amorphous In-Ga-Zn oxide (In:Ga:Zn = 2:3:1), O atom (bonded to 1 In, 1 Ga and 1 Zn; 2.01 Å from the defect) at an O vacancy (charge +2; the missing O was bonded to 3 In; nearest metals In at 2.2 Å, In at 2.4 Å, In at 2.7 Å, Ga at 2.8 Å and Zn at 3.3 Å) by DFT-r2SCAN (remark: not checked against measurements; a learned potential made the glass; without the cell's charged background, about 0.2 eV higher per unit of positive charge; with the core hole its sign may differ) => O 1s BE shift (initial state only) vs. mean O BE of the defect-free film -0.48 eV, initial-state O 1s core-level binding energy shift relative to the same atom in the defect-free structure 0.18 eV
amorphous 1:2:1 indium-gallium-zinc oxide, O atom (neighbours Ga at 1.83 Å (which has 4 O), Zn at 1.92 Å (4 O), Ga at 1.97 Å (4 O), Zn at 2.37 Å (5 O); 2.63 Å from the defect) at interstitial H (charge -1; as H on metal; nearest metals Ga at 1.6 Å, Ga at 2.7 Å, Ga at 2.9 Å, Zn at 3.2 Å and Zn at 3.4 Å) by DFT-r2SCAN (remark: not checked against measurements; a learned potential made the glass; usually not the lowest form at this charge; without the cell's charged background, about 0.2 eV higher per unit of positive charge; with the core hole its sign may differ) => O 1s BE shift (initial state only) vs. mean O BE of the defect-free film 0.18 eV, initial-state O 1s core-level binding energy shift relative to the same atom in the defect-free structure -0.54 eV
amorphous 1:3:6 indium-gallium-zinc oxide, O atom (bonded to 1 In and 3 Zn; 3.08 Å from the defect) at an O vacancy with one H 3.6 Å away (charge -1; as H on metal; the missing O was bonded to 4 Zn; the metals nearest to the vacant site are Zn at 1.6 Å, In at 1.6 Å, Zn at 1.9 Å, Zn at 3.3 Å and Zn at 3.5 Å) by DFT-r2SCAN (remark: not checked against measurements; a learned potential made the glass; metals trap two of the electrons, and in HSE06 such forms are almost never as stable as charge +1; without the cell's charged background, about 0.2 eV higher per unit of positive charge; with the core hole its sign may differ) => O 1s BE shift (initial state only) vs. mean O BE of the defect-free film 0.38 eV, initial-state O 1s core-level binding energy shift relative to the same atom in the defect-free structure 0.15 eV
amorphous In-Ga oxide (In:Ga = 1:1), O atom (bonded to 1 In and 2 Ga; 2.75 Å from the defect) at interstitial H (charge -1; as H on metal; nearest metals Ga at 1.5 Å, Ga at 2.6 Å, Ga at 2.9 Å, In at 2.9 Å and Ga at 3.0 Å) by DFT-r2SCAN (remark: not checked against measurements; a learned potential made the glass; usually not the lowest form at this charge; includes a lasting rearrangement of the glass; without the cell's charged background, about 0.2 eV higher per unit of positive charge; with the core hole its sign may differ) => O 1s BE shift (initial state only) vs. mean O BE of the defect-free film -0.06 eV, initial-state O 1s core-level binding energy shift relative to the same atom in the defect-free structure -0.20 eV
amorphous InGaZnO$_4$ quenched at 3 K/ps, O atom (of a hydroxyl; neighbours Zn at 2.08 Å (which has 3 O), In at 2.15 Å (6 O), In at 2.43 Å (6 O); H at 0.968 Å; 0.97 Å from the defect) at interstitial H (charge -1; as a hydroxyl; nearest metals Zn at 2.5 Å, In at 2.6 Å, In at 2.7 Å, In at 2.7 Å and In at 2.7 Å) by DFT-r2SCAN (remark: not checked against measurements; a learned potential made the glass; metals trap two of the electrons, and in HSE06 such forms are almost never as stable as charge +1; includes a lasting rearrangement of the glass; without the cell's charged background, about 0.2 eV higher per unit of positive charge; with the core hole its sign may differ) => O 1s BE shift (initial state only) vs. mean O BE of the defect-free film 0.91 eV, initial-state O 1s core-level binding energy shift relative to the same atom in the defect-free structure 1.07 eV
amorphous Ga-Zn-O with Ga:Zn = 1:1, O atom (bonded to 1 Ga and 2 Zn; 2.97 Å from the defect) at an O vacancy (charge 0; the missing O was bonded to 1 Ga and 3 Zn; nearest metals Zn at 1.6 Å, Zn at 1.6 Å, Zn at 1.9 Å, Ga at 2.2 Å and Ga at 3.2 Å) by DFT-r2SCAN (remark: not checked against measurements; a learned potential made the glass; with the core hole its sign may differ) => O 1s BE shift (initial state only) vs. mean O BE of the defect-free film -0.30 eV, initial-state O 1s core-level binding energy shift relative to the same atom in the defect-free structure -0.09 eV
amorphous 4:1:1 indium-gallium-zinc oxide, O atom (bonded to 2 In and 1 Ga; 2.86 Å from the defect) at interstitial H (charge +1; as a hydroxyl; nearest metals In at 2.4 Å, In at 2.6 Å, In at 2.7 Å, Ga at 2.8 Å and Ga at 2.8 Å) by DFT-r2SCAN (remark: not checked against measurements; a learned potential made the glass; includes a lasting rearrangement of the glass; without the cell's charged background, about 0.2 eV higher per unit of positive charge; with the core hole its sign may differ) => O 1s BE shift (initial state only) vs. mean O BE of the defect-free film -0.07 eV, initial-state O 1s core-level binding energy shift relative to the same atom in the defect-free structure 0.12 eV
amorphous 3:1:1 indium-gallium-zinc oxide, O atom (bonded to 1 In, 1 Ga and 1 Zn; 2.40 Å from the defect) at an O vacancy holding two H (charge +2; as one H on metal and a hydroxyl; the missing O was bonded to 1 In and 2 Ga; nearest metals Ga at 1.9 Å, Ga at 2.2 Å, In at 2.8 Å, In at 3.4 Å and In at 3.5 Å) by DFT-r2SCAN (remark: not checked against measurements; a learned potential made the glass; without the cell's charged background, about 0.2 eV higher per unit of positive charge; with the core hole its sign may differ) => O 1s BE shift (initial state only) vs. mean O BE of the defect-free film -0.47 eV, initial-state O 1s core-level binding energy shift relative to the same atom in the defect-free structure 0.50 eV
amorphous Ga-Zn oxide (Ga:Zn = 1:5), O atom (bonded to 4 Zn; 3.78 Å from the defect) (the higher in shift of 2 such) at interstitial H (charge -1; as a hydroxyl; nearest metals Zn at 2.3 Å, Zn at 2.4 Å, Zn at 2.6 Å, Ga at 2.6 Å and Zn at 2.6 Å) by DFT-r2SCAN (remark: not checked against measurements; a learned potential made the glass; metals trap two of the electrons, and in HSE06 such forms are almost never as stable as charge +1; includes a lasting rearrangement of the glass; without the cell's charged background, about 0.2 eV higher per unit of positive charge; with the core hole its sign may differ) => O 1s BE shift (initial state only) vs. mean O BE of the defect-free film -0.06 eV, initial-state O 1s core-level binding energy shift relative to the same atom in the defect-free structure -0.18 eV
amorphous In-Zn-O with In:Zn = 2:1, O atom (bonded to 3 In and 1 Zn; 2.72 Å from the defect) at an O vacancy holding one H (charge +1; as H on metal; the missing O was bonded to 2 In and 2 Zn; nearest metals Zn at 1.8 Å, Zn at 2.0 Å, In at 2.1 Å, In at 3.0 Å and In at 3.7 Å) by DFT-r2SCAN (remark: not checked against measurements; a learned potential made the glass; includes a lasting rearrangement of the glass; without the cell's charged background, about 0.2 eV higher per unit of positive charge; with the core hole its sign may differ) => O 1s BE shift (initial state only) vs. mean O BE of the defect-free film -0.12 eV, initial-state O 1s core-level binding energy shift relative to the same atom in the defect-free structure 0.27 eV
amorphous In-Ga-Zn oxide (In:Ga:Zn = 1:4:1), O atom (of a hydroxyl; neighbours Ga at 1.85 Å (which has 5 O), Zn at 1.94 Å (4 O); H at 0.989 Å; 0.99 Å from the defect) at an O vacancy holding two H (charge +2; as one H on metal and a hydroxyl; the missing O was bonded to 3 Ga and 1 Zn; nearest metals Ga at 1.8 Å, Ga at 2.0 Å, Ga at 2.4 Å, Zn at 2.7 Å and Ga at 3.5 Å) by DFT-r2SCAN (remark: not checked against measurements; a learned potential made the glass; without the cell's charged background, about 0.2 eV higher per unit of positive charge; with the core hole its sign may differ) => O 1s BE shift (initial state only) vs. mean O BE of the defect-free film 0.14 eV, initial-state O 1s core-level binding energy shift relative to the same atom in the defect-free structure 0.98 eV
amorphous In-Ga-O with In:Ga = 1:5, O atom (bonded to 1 In and 2 Ga; 3.18 Å from the defect) at interstitial H (charge +1; as a hydroxyl; nearest metals Ga at 2.5 Å, Ga at 2.6 Å, In at 2.8 Å, Ga at 2.8 Å and Ga at 2.8 Å) by DFT-r2SCAN (remark: not checked against measurements; a learned potential made the glass; includes a lasting rearrangement of the glass; without the cell's charged background, about 0.2 eV higher per unit of positive charge; with the core hole its sign may differ) => O 1s BE shift (initial state only) vs. mean O BE of the defect-free film 0.34 eV, initial-state O 1s core-level binding energy shift relative to the same atom in the defect-free structure -0.03 eV
amorphous In-Ga-O with In:Ga = 1:2, O atom (of a hydroxyl; neighbours Ga at 1.81 Å (which has 4 O), Ga at 2.06 Å (4 O); H at 0.981 Å; 0.98 Å from the defect) at interstitial H (charge -1; as a hydroxyl; nearest metals Ga at 2.4 Å, Ga at 2.5 Å, Ga at 2.7 Å, Ga at 2.8 Å and In at 3.2 Å) by DFT-r2SCAN (remark: not checked against measurements; a learned potential made the glass; it may ionize in a larger cell; metals trap two of the electrons, and in HSE06 such forms are almost never as stable as charge +1; without the cell's charged background, about 0.2 eV higher per unit of positive charge; with the core hole its sign may differ) => O 1s BE shift (initial state only) vs. mean O BE of the defect-free film 0.18 eV, initial-state O 1s core-level binding energy shift relative to the same atom in the defect-free structure -0.30 eV
amorphous 2:1:2 indium-gallium-zinc oxide, O atom (bonded to 2 In and 1 Zn; to 3 In and 1 Zn without the defect; 2.66 Å from the defect) at an O vacancy (charge +2; the missing O was bonded to 1 In, 1 Ga and 2 Zn; nearest metals Ga at 2.1 Å, Zn at 2.4 Å, In at 2.6 Å, Zn at 2.8 Å and In at 3.1 Å) by DFT-r2SCAN (remark: not checked against measurements; a learned potential made the glass; includes a lasting rearrangement of the glass; without the cell's charged background, about 0.2 eV higher per unit of positive charge; with the core hole its sign may differ) => O 1s BE shift (initial state only) vs. mean O BE of the defect-free film -0.36 eV, initial-state O 1s core-level binding energy shift relative to the same atom in the defect-free structure 0.09 eV
amorphous In-Ga oxide (In:Ga = 3:1), O atom (bonded to 4 In; 2.82 Å from the defect) at an O vacancy (charge 0; the missing O was bonded to 2 In and 1 Ga; nearest metals In at 1.6 Å, Ga at 1.6 Å, In at 2.3 Å, In at 3.2 Å and Ga at 3.5 Å) by DFT-r2SCAN (remark: not checked against measurements; a learned potential made the glass; with the core hole its sign may differ) => O 1s BE shift (initial state only) vs. mean O BE of the defect-free film 0.62 eV, initial-state O 1s core-level binding energy shift relative to the same atom in the defect-free structure -0.02 eV
amorphous In-Zn-O with In:Zn = 1:5, O atom (bonded to 4 Zn; 2.96 Å from the defect) at an O vacancy holding two H (charge 0; as two H on metals; the missing O was bonded to 2 In and 2 Zn; nearest metals Zn at 1.9 Å, In at 2.2 Å, In at 2.5 Å, Zn at 2.7 Å and Zn at 3.6 Å) by DFT-r2SCAN (remark: not checked against measurements; a learned potential made the glass; with the core hole its sign may differ) => O 1s BE shift (initial state only) vs. mean O BE of the defect-free film 0.36 eV, initial-state O 1s core-level binding energy shift relative to the same atom in the defect-free structure 0.04 eV